We ran HSE on Sc incorporated on the Ca sublattice (Sc<sub>Ca</sub>) (next to 6 Ga and 2 Ni) in Ca<sub>3</sub>NiGa<sub>3</sub> in P-1, triclinic (1 out of 12) and found that its density of states within about 0.4 eV of the Fermi energy is 0.477 states/eV per atom.
When Fe3Co2Ni5 in P2/m is calculated with r²SCAN, the density of states within about 0.4 eV of the Fermi energy is 0.635 states/eV per atom, the spin polarization near the Fermi level is -57.75 % and the max. atomic spin moment m<sub>s</sub> is 2.888 μB.
When AsTe<sub>2</sub> in P2<sub>1</sub>, monoclinic is calculated with r2SCAN+D3(BJ), the lattice parameter a is 4.489 angstrom, the lattice parameter b is 11.28 angstrom and the c is 7.580 angstrom.
We ran PET-MAD-S 1.6 (machine-learned potential) on La<sub>4</sub>Pd<sub>4</sub>Zn<sub>3</sub>Sn in Pm, monoclinic and found that its bulk modulus B is 66 GPa.
When beta-PbO<sub>2</sub> in P4<sub>2</sub>/mnm, tetragonal is calculated with r²SCAN, the lattice parameter a is 4.991 angstrom and the c is 3.416 angstrom. In the lab, it shows a = 4.946, c = 3.379 Å (rutile).
We ran GGA-PBEsol on Cu incorporated on the Mn sublattice (Cu<sub>Mn</sub>) in Hf<sub>2</sub>MnB<sub>2</sub> in P4/mbm, tetragonal (1 out of 6) and found that its substitution energy is 0.53 eV.
We ran PET-OMat-S (machine-learned potential) on a neutral Ni vacancy (V<sub>Ni</sub>) (next to 4 Ni and 8 Pt) in Pt<sub>4</sub>Ni<sub>3</sub>Ga in C2/m, monoclinic (32-atom cell, chemical potentials of the pure elements) and found that its defect formation energy is 0.98 eV.
We ran r2SCAN+D3(BJ) on the (110) surface plane of Li<sub>2</sub>Ta<sub>3</sub>N<sub>5</sub> in C2/m, monoclinic (7.7 Å slab) and found that its E<sub>surf</sub> is 1.86 J m⁻².
We ran GGA-PBEsol on the (100) surface of PdPtGe in I-4m2 (4.0 Å film) and found that its calculated band-gap energy is 0.00 eV.
We ran r²SCAN on La2ZnAs4 in P-4m2 and found that its density of states within about 0.4 eV of the Fermi energy is 0.237 states/eV per atom.
When a neutral Ba vacancy (V<sub>Ba</sub>) in Ba<sub>2</sub>MgZn<sub>3</sub>Al<sub>4</sub> in P-4m2, tetragonal (supercell of 30 atoms) is calculated with GGA-PBEsol, the density of states within about 0.4 eV of the Fermi energy is 0.540 states/eV per atom.
When a neutral Al vacancy (next to 1 As and 3 Sb) in In3Al3As5Sb in P3m1 (36-atom cell) is calculated with r²SCAN, the average nearest-neighbor outward relaxation at the defect site is -0.338 angstrom and the largest host-atom relaxation distance is 0.341 angstrom.
We ran rev-vdW-DF2 on SbSe2 in P-1 and found that its atomic volume is 28.4 A^3/atom.
When the (010) surface plane of CaTi<sub>2</sub>WO<sub>8</sub> in C2/m, monoclinic (9.6 Å slab) is calculated with HSE, the calculated band-gap energy is 3.24 eV.
We ran r²SCAN on As incorporated on the Si sublattice (As<sub>Si</sub>) in SrRh<sub>2</sub>SiGe in Cmme, orthorhombic (1 out of 6) and found that its lattice parameter a is 6.014 angstrom, its lattice parameter b is 6.017 angstrom, its c is 10.03 angstrom, its average distance from the dopant site to its 5 nearest neighbors is 2.512 angstrom and its relative change in volume per atom is 0.556 %.
We ran GGA-PBEsol on a (100)-oriented slab of PtSnSe (ca. 9 Å thick, outermost tin exchanged for lead) and found that its work function φ is 4.58 eV.
We ran GGA-PBEsol on the (10-10) surface plane of CrIr<sub>5</sub> in P-62m, hexagonal (8.1 Å slab) and found that its work function φ is 5.16 eV.
When the (001) surface plane of Cr<sub>2</sub>AgS<sub>4</sub> in C2/m, monoclinic (5.3 Å slab) is calculated with HSE (remark: doubtful), the max. atomic spin moment m<sub>s</sub> is 0.814 μB.
We ran optB86b-vdW on a neutral N self-interstitial (N<sub>i</sub>) in WAlN<sub>2</sub> in P3m1, trigonal (32-atom cell, chemical potentials of the pure elements) (remark: doubtful: it includes the strain energy of another functional's geometry) and found that its defect formation energy is 1.43 eV.
We ran r²SCAN on PdPtCu<sub>2</sub> in P4/mmm, tetragonal (remark: doubtful: the average over energy may be far from the value at the Fermi level itself, and can even change the other way) and found that its density of states within about 0.4 eV of the Fermi energy is 1.099 states/eV per atom.
When the (110) surface plane of AuO in P2<sub>1</sub>/c, monoclinic (7.8 Å slab) is calculated with HISS, the ionization potential is 7.44 eV.
We ran optPBE-vdW on the (11-20) surface plane of Mo<sub>2</sub>CoNi<sub>2</sub>Si<sub>4</sub> in P-3m1, trigonal (7.5 Å slab) and found that its density of states within about 0.2 eV of the Fermi energy is 0.960 states/eV per atom.
We ran MVS on the (100) surface plane of BaFe<sub>2</sub>Se<sub>4</sub> in I4/m, tetragonal (3.8 Å slab) and found that its magnetic moment is 1.19 μ_B/atom.
We ran r²SCAN on the (010) surface of InGaPSb in Cm (4.2 Å film) and found that its ionization potential is 5.33 eV.
We ran SevenNet-0 (machine-learned potential) on In<sub>6</sub>PAs<sub>5</sub> in Cm, monoclinic and found that its bulk modulus B is 43 GPa.
We ran r²SCAN on HfNb4MoN6 in R3 and found that its density of states within about 0.4 eV of the Fermi energy is 0.190 states/eV per atom.
We ran r2SCAN+D3(BJ)-ATM+SOC on Ga incorporated on the In sublattice (Ga<sub>In</sub>) (site 2 of 2) in AuAg<sub>15</sub>In<sub>4</sub> in P4/mmm, tetragonal (1 out of 8) and found that its density of states within about 0.4 eV of the Fermi energy is 0.295 states/eV per atom.
When the (110) surface plane of La<sub>8</sub>Zn in I4/mmm, tetragonal (15.1 Å slab) is calculated with r²SCAN, the E<sub>surf</sub> is 0.69 J m⁻².
We ran MS-B86bl on the (001) surface plane of rock-salt AmP (11.2 Å slab) and found that its magnetic moment is 3.00 μ_B/atom.
When Mg incorporated on the Zn sublattice (Mg<sub>Zn</sub>) in TiAu<sub>3</sub>Zn<sub>2</sub> in P4/mmm, tetragonal (1 out of 8) is calculated with LDA, the density of states within about 0.4 eV of the Fermi energy is 0.576 states/eV per atom, the spin polarization near the Fermi level is 3.17 % and the max. atomic spin moment m<sub>s</sub> is 0.585 μB.
When a sheet of SiTe in R-3m (3 layers) is calculated with rev-vdW-DF2 (remark: doubtful), the work function φ is 4.08 eV.
We ran r²SCAN on the (100) surface plane of RbO<sub>8</sub> in C2/m, monoclinic (14.0 Å slab) (remark: doubtful: it includes the strain energy of another functional's geometry) and found that its E<sub>surf</sub> is 0.08 J m⁻².